DFT results

Hf2CrMn (space group Fm-3m) by HSE => bulk modulus B0 134 GPa
Sc4AgNi2Zn (space group R-3m) by r²SCAN => D_calc 5.616 g/cm³, mean nearest-neighbour (NN) spacing 2.775 angstrom, cell parameter a 4.609 angstrom, cell parameter along the c axis 22.68 angstrom, average Ag-site bond length (8 nearest neighbors) 2.846 angstrom
niobium monotelluride (NbTe) (space group P6_3/mmc), (11-20) biaxial strain, ε = +2% by GGA-PBEsol => DOS near EF (about ±0.2 eV) 0.578 states/eV per atom, average electron speed at the Fermi level 3.435 10⁵ m/s, strain energy 9.375 meV atom⁻¹, average in-plane stress (σxx + σyy)/2 (tensile > 0) 2.971 GPa
Al2Ga2S5Se (space group C2), (001) biaxial strain, ε = -0.75% by GGA-PBEsol => conduction-band effective mass 0.43 m₀